Computed values

Q: What does r2SCAN + a Boltzmann size-effect model give for rock-salt TiC ((110) top surface, current along [1-10], single crystal with fully diffuse surfaces) (remark: not checked against measurements; its bulk resistivity comes from a calculation that missed its lab check)?
A: The resistivity at 295 K for a film thickness of 5 nm is 33.9 μΩ cm, the resistivity at 295 K for a film thickness of 10 nm is 23.9 μΩ cm and the resistivity at 295 K for a film thickness of 20 nm is 18.0 μΩ cm.

Q: What does r2SCAN + a Boltzmann size-effect model give for cubic ScNi (Pm-3m, cubic) ((111) top surface, current along [10-1], single crystal with fully diffuse surfaces) (remark: not checked against measurements; its bulk resistivity comes from a calculation that missed its lab check)?
A: The resistivity at 295 K for a film thickness of 5 nm is 17.2 μΩ cm, the resistivity at 295 K for a film thickness of 10 nm is 12.6 μΩ cm and the resistivity at 295 K for a film thickness of 20 nm is 10.3 μΩ cm.

Task: estimate the r2SCAN + a Boltzmann size-effect model result for tetragonal Pd2Be (I4/mmm, tetragonal) ((111) top surface, current in that plane and perpendicular to [1-10], single crystal with fully diffuse surfaces) (remark: not checked against measurements; its bulk resistivity comes from a calculation that missed its lab check).
Answer: resistivity at 295 K for a film thickness of 5 nm 13.3 μΩ cm, resistivity at 295 K for a film thickness of 10 nm 9.43 μΩ cm and resistivity at 295 K for a film thickness of 20 nm 7.17 μΩ cm

Task: estimate the r2SCAN + a Boltzmann size-effect model result for tetragonal CaPd2P2 (I4/mmm, tetragonal) ((111) top surface, current in that plane and perpendicular to [1-10], single crystal with fully diffuse surfaces) (remark: not checked against measurements; its bulk resistivity comes from a calculation that missed its lab check).
Answer: resistivity at 295 K for a film thickness of 5 nm 20.3 μΩ cm, resistivity at 295 K for a film thickness of 10 nm 16.8 μΩ cm and resistivity at 295 K for a film thickness of 20 nm 15.0 μΩ cm

Task: estimate the r2SCAN + a Boltzmann size-effect model result for hexagonal Ti5Si3 (P6_3/mcm, hexagonal) ((11-20) top surface, current along [0001], single crystal with fully diffuse surfaces) (remark: not checked against measurements; its bulk resistivity comes from a calculation that missed its lab check).
Answer: resistivity at 295 K for a film thickness of 5 nm 37.0 μΩ cm, resistivity at 295 K for a film thickness of 10 nm 33.7 μΩ cm and resistivity at 295 K for a film thickness of 20 nm 31.9 μΩ cm

Q: What does PBEsol + a Boltzmann size-effect model give for L10 TiGa (P4/mmm, tetragonal) (averaged over orientations, single crystal with fully diffuse surfaces) (remark: not checked against measurements; its bulk resistivity comes from a calculation that missed its lab check)?
A: The resistivity at 295 K for a film thickness of 5 nm is 27.4 μΩ cm, the resistivity at 295 K for a film thickness of 10 nm is 22.1 μΩ cm, the resistivity at 295 K for a film thickness of 20 nm is 19.3 μΩ cm and the resistivity at 295 K for a film thickness of 50 nm is 17.7 μΩ cm.

Task: estimate the r2SCAN + a Boltzmann size-effect model result for AlB2-type NbB2 (P6/mmm) ((10-10) top surface, current in that plane and perpendicular to [-12-10], single crystal with fully diffuse surfaces) (remark: not checked against measurements; its bulk resistivity comes from a calculation that missed its lab check).
Answer: resistivity at 295 K for a film thickness of 5 nm 15.5 μΩ cm, resistivity at 295 K for a film thickness of 10 nm 12.5 μΩ cm and resistivity at 295 K for a film thickness of 20 nm 10.9 μΩ cm

Q: What does RPBE + a Boltzmann size-effect model give for Zr4Al3 (P6/mmm) (averaged over orientations, single crystal with fully diffuse surfaces) (remark: not checked against measurements; its bulk resistivity comes from a calculation that missed its lab check)?
A: The resistivity at 295 K for a film thickness of 5 nm is 48.1 μΩ cm, the resistivity at 295 K for a film thickness of 10 nm is 38.0 μΩ cm, the resistivity at 295 K for a film thickness of 20 nm is 32.9 μΩ cm and the resistivity at 295 K for a film thickness of 50 nm is 30.0 μΩ cm.

Task: estimate the r2SCAN + a Boltzmann size-effect model result for PtCd (P4/mmm) ((100) top surface, current along [010], single crystal with fully diffuse surfaces) (remark: not checked against measurements; its bulk resistivity comes from a calculation that missed its lab check).
Answer: resistivity at 295 K for a film thickness of 5 nm 21.8 μΩ cm, resistivity at 295 K for a film thickness of 10 nm 13.3 μΩ cm and resistivity at 295 K for a film thickness of 20 nm 8.79 μΩ cm

Q: What does r2SCAN + a Boltzmann size-effect model give for fluorite-type AuAl2 (averaged over orientations, single crystal with fully diffuse surfaces) (remark: not checked against measurements; its bulk resistivity comes from a calculation that missed its lab check)?
A: The resistivity at 295 K for a film thickness of 5 nm is 15.3 μΩ cm, the resistivity at 295 K for a film thickness of 10 nm is 10.9 μΩ cm, the resistivity at 295 K for a film thickness of 20 nm is 8.40 μΩ cm and the resistivity at 295 K for a film thickness of 50 nm is 6.85 μΩ cm.

Q: What does r2SCAN + a Boltzmann size-effect model give for cubic Li2PtGa (F-43m, cubic) ((110) top surface, current in that plane and perpendicular to [1-10], single crystal with fully diffuse surfaces) (remark: not checked against measurements; its bulk resistivity comes from a calculation that missed its lab check)?
A: The resistivity at 295 K for a film thickness of 5 nm is 17.6 μΩ cm, the resistivity at 295 K for a film thickness of 10 nm is 13.2 μΩ cm and the resistivity at 295 K for a film thickness of 20 nm is 10.8 μΩ cm.

Task: estimate the r2SCAN + a Boltzmann size-effect model result for tetragonal CaRh2Ge2 (I4/mmm, tetragonal) ((111) top surface, current along [1-10], single crystal with fully diffuse surfaces) (remark: not checked against measurements; its bulk resistivity comes from a calculation that missed its lab check).
Answer: resistivity at 295 K for a film thickness of 5 nm 35.2 μΩ cm, resistivity at 295 K for a film thickness of 10 nm 26.3 μΩ cm and resistivity at 295 K for a film thickness of 20 nm 21.4 μΩ cm

Q: What does RPBE + a Boltzmann size-effect model give for hexagonal AlB2 (P6/mmm, hexagonal) (averaged over orientations, single crystal with fully diffuse surfaces) (remark: not checked against measurements; its bulk resistivity comes from a calculation that missed its lab check)?
A: The resistivity at 295 K for a film thickness of 5 nm is 12.4 μΩ cm, the resistivity at 295 K for a film thickness of 10 nm is 8.46 μΩ cm, the resistivity at 295 K for a film thickness of 20 nm is 6.25 μΩ cm and the resistivity at 295 K for a film thickness of 50 nm is 4.80 μΩ cm.

Task: estimate the r2SCAN + a Boltzmann size-effect model result for half-Heusler MgAuSn ((110) top surface, current along [1-10], single crystal with fully diffuse surfaces) (remark: not checked against measurements; its bulk resistivity comes from a calculation that missed its lab check).
Answer: resistivity at 295 K for a film thickness of 5 nm 15.8 μΩ cm, resistivity at 295 K for a film thickness of 10 nm 11.9 μΩ cm and resistivity at 295 K for a film thickness of 20 nm 9.68 μΩ cm

Task: estimate the r2SCAN + a Boltzmann size-effect model result for C15 Al2Ca (Fd-3m) ((111) top surface, current in that plane and perpendicular to [10-1], single crystal with fully diffuse surfaces) (remark: not checked against measurements; its bulk resistivity comes from a calculation that missed its lab check).
Answer: resistivity at 295 K for a film thickness of 5 nm 16.7 μΩ cm, resistivity at 295 K for a film thickness of 10 nm 13.7 μΩ cm and resistivity at 295 K for a film thickness of 20 nm 11.9 μΩ cm

Q: What does r2SCAN + a Boltzmann size-effect model give for tetragonal ZrCo2Si2 (I4/mmm, tetragonal) ((111) top surface, current in that plane and perpendicular to [1-10], single crystal with fully diffuse surfaces) (remark: not checked against measurements; its bulk resistivity comes from a calculation that missed its lab check)?
A: The resistivity at 295 K for a film thickness of 5 nm is 15.6 μΩ cm, the resistivity at 295 K for a film thickness of 10 nm is 11.9 μΩ cm and the resistivity at 295 K for a film thickness of 20 nm is 10.0 μΩ cm.

Task: estimate the r2SCAN + a Boltzmann size-effect model result for CaNi2P2 (I4/mmm) ((111) top surface, current in that plane and perpendicular to [1-10], single crystal with fully diffuse surfaces) (remark: not checked against measurements; its bulk resistivity comes from a calculation that missed its lab check).
Answer: resistivity at 295 K for a film thickness of 5 nm 18.1 μΩ cm, resistivity at 295 K for a film thickness of 10 nm 14.2 μΩ cm and resistivity at 295 K for a film thickness of 20 nm 12.1 μΩ cm

Q: What does r2SCAN + a Boltzmann size-effect model give for φ-AgIn2 ((001) top surface, current along [100], single crystal with fully diffuse surfaces) (remark: not checked against measurements; its bulk resistivity comes from a calculation that missed its lab check)?
A: The resistivity at 295 K for a film thickness of 5 nm is 24.9 μΩ cm, the resistivity at 295 K for a film thickness of 10 nm is 18.3 μΩ cm and the resistivity at 295 K for a film thickness of 20 nm is 15.2 μΩ cm.

Q: What does r2SCAN + a Boltzmann size-effect model give for NiAs-type PtBi (P63/mmc) ((10-11) top surface, current along [-12-10], single crystal with fully diffuse surfaces) (remark: not checked against measurements; its bulk resistivity comes from a calculation that missed its lab check)?
A: The resistivity at 295 K for a film thickness of 5 nm is 20.1 μΩ cm, the resistivity at 295 K for a film thickness of 10 nm is 15.1 μΩ cm and the resistivity at 295 K for a film thickness of 20 nm is 12.6 μΩ cm.

Q: What does r2SCAN + a Boltzmann size-effect model give for orthorhombic Pd2B (Pnnm, orthorhombic) ((110) top surface, current in that plane and perpendicular to [001], single crystal with fully diffuse surfaces) (remark: not checked against measurements; its bulk resistivity comes from a calculation that missed its lab check)?
A: The resistivity at 295 K for a film thickness of 5 nm is 16.6 μΩ cm, the resistivity at 295 K for a film thickness of 10 nm is 12.7 μΩ cm and the resistivity at 295 K for a film thickness of 20 nm is 10.7 μΩ cm.

Q: What does r2SCAN + a Boltzmann size-effect model give for C40 VSi2 (P6_222, hexagonal) (averaged over orientations, single crystal with fully diffuse surfaces) (remark: not checked against measurements; its bulk resistivity comes from a calculation that missed its lab check)?
A: The resistivity at 295 K for a film thickness of 5 nm is 77.0 μΩ cm, the resistivity at 295 K for a film thickness of 10 nm is 67.0 μΩ cm, the resistivity at 295 K for a film thickness of 20 nm is 62.0 μΩ cm and the resistivity at 295 K for a film thickness of 50 nm is 59.1 μΩ cm.

Q: What does r2SCAN + a Boltzmann size-effect model give for orthorhombic MgAlSi (Pnma, orthorhombic) ((111) top surface, current in that plane and perpendicular to [1-10], single crystal with fully diffuse surfaces) (remark: not checked against measurements; its bulk resistivity comes from a calculation that missed its lab check)?
A: The resistivity at 295 K for a film thickness of 5 nm is 26.8 μΩ cm, the resistivity at 295 K for a film thickness of 10 nm is 19.1 μΩ cm and the resistivity at 295 K for a film thickness of 20 nm is 15.0 μΩ cm.

Task: estimate the r2SCAN + a Boltzmann size-effect model result for ε1-Cu3Ge (Pmmn) ((010) top surface, current in that plane and perpendicular to [100], single crystal with fully diffuse surfaces, with the a axis shorter than b) (remark: not checked against measurements; its bulk resistivity comes from a calculation that missed its lab check).
Answer: resistivity at 295 K for a film thickness of 5 nm 22.3 μΩ cm, resistivity at 295 K for a film thickness of 10 nm 15.8 μΩ cm and resistivity at 295 K for a film thickness of 20 nm 12.3 μΩ cm

Q: What does r2SCAN + a Boltzmann size-effect model give for NiAs-type NiSb ((10-11) top surface, current along [-12-10], single crystal with fully diffuse surfaces) (remark: not checked against measurements; its bulk resistivity comes from a calculation that missed its lab check)?
A: The resistivity at 295 K for a film thickness of 5 nm is 17.6 μΩ cm, the resistivity at 295 K for a film thickness of 10 nm is 12.9 μΩ cm and the resistivity at 295 K for a film thickness of 20 nm is 10.3 μΩ cm.

Q: What does r2SCAN + a Boltzmann size-effect model give for blue gold (AuIn2) ((111) top surface, current in that plane and perpendicular to [10-1], single crystal with fully diffuse surfaces) (remark: not checked against measurements; its bulk resistivity comes from a calculation that missed its lab check)?
A: The resistivity at 295 K for a film thickness of 5 nm is 19.8 μΩ cm, the resistivity at 295 K for a film thickness of 10 nm is 13.8 μΩ cm and the resistivity at 295 K for a film thickness of 20 nm is 10.6 μΩ cm.

Q: What does r2SCAN + a Boltzmann size-effect model give for rhombohedral SrCu2Ga (R-3m, rhombohedral) ((11-20) top surface, current along [1-10-1], single crystal with fully diffuse surfaces) (remark: not checked against measurements; its bulk resistivity comes from a calculation that missed its lab check)?
A: The resistivity at 295 K for a film thickness of 5 nm is 138 μΩ cm, the resistivity at 295 K for a film thickness of 10 nm is 104 μΩ cm and the resistivity at 295 K for a film thickness of 20 nm is 85.5 μΩ cm.

Q: What does r2SCAN + a Boltzmann size-effect model give for cubic LiIrIn2 (Fm-3m, cubic) ((110) top surface, current along [1-10], single crystal with fully diffuse surfaces) (remark: not checked against measurements; its bulk resistivity comes from a calculation that missed its lab check)?
A: The resistivity at 295 K for a film thickness of 5 nm is 15.9 μΩ cm, the resistivity at 295 K for a film thickness of 10 nm is 12.6 μΩ cm and the resistivity at 295 K for a film thickness of 20 nm is 10.7 μΩ cm.

Q: What does PBEsol + a Boltzmann size-effect model give for orthorhombic MoPt2 (Immm, orthorhombic) ((001) top surface, current in that plane and perpendicular to [100], single crystal with fully diffuse surfaces) (remark: not checked against measurements; its bulk resistivity comes from a calculation that missed its lab check; the lattice has imaginary phonons at 295 K in one or more functionals)?
A: The resistivity at 295 K for a film thickness of 5 nm is 26.9 μΩ cm, the resistivity at 295 K for a film thickness of 10 nm is 22.2 μΩ cm and the resistivity at 295 K for a film thickness of 20 nm is 19.8 μΩ cm.

Task: estimate the r2SCAN + a Boltzmann size-effect model result for orthorhombic MgNiGe (Pnma, orthorhombic) ((111) top surface, current in that plane and perpendicular to [1-10], single crystal with fully diffuse surfaces) (remark: not checked against measurements; its bulk resistivity comes from a calculation that missed its lab check).
Answer: resistivity at 295 K for a film thickness of 5 nm 35.7 μΩ cm, resistivity at 295 K for a film thickness of 10 nm 26.6 μΩ cm and resistivity at 295 K for a film thickness of 20 nm 21.7 μΩ cm

Q: What does r2SCAN + a Boltzmann size-effect model give for tetragonal SnP ((110) top surface, current in that plane and perpendicular to [1-11], single crystal with fully diffuse surfaces) (remark: not checked against measurements; its bulk resistivity comes from a calculation that missed its lab check)?
A: The resistivity at 295 K for a film thickness of 5 nm is 58.9 μΩ cm, the resistivity at 295 K for a film thickness of 10 nm is 45.0 μΩ cm and the resistivity at 295 K for a film thickness of 20 nm is 36.2 μΩ cm.

Q: What does r2SCAN + a Boltzmann size-effect model give for orthorhombic Ca2MgPt2 (Immm, orthorhombic) ((001) top surface, current along [100], single crystal with fully diffuse surfaces) (remark: not checked against measurements; its bulk resistivity comes from a calculation that missed its lab check)?
A: The resistivity at 295 K for a film thickness of 5 nm is 15.0 μΩ cm, the resistivity at 295 K for a film thickness of 10 nm is 11.8 μΩ cm and the resistivity at 295 K for a film thickness of 20 nm is 10.0 μΩ cm.

Q: What does r2SCAN+SOC + a Boltzmann size-effect model give for Ta3Be2 (P4/mbm) (averaged over orientations, single crystal with fully diffuse surfaces) (remark: not checked against measurements; its bulk resistivity comes from a calculation that missed its lab check; the phonons aren't converged)?
A: The resistivity at 295 K for a film thickness of 5 nm is 47.1 μΩ cm, the resistivity at 295 K for a film thickness of 10 nm is 41.8 μΩ cm, the resistivity at 295 K for a film thickness of 20 nm is 39.3 μΩ cm and the resistivity at 295 K for a film thickness of 50 nm is 37.9 μΩ cm.